Calculated properties

MoPt3Al2 [P4/mmm]
functional: r²SCAN
atomic volume: 14.6 A^3/atom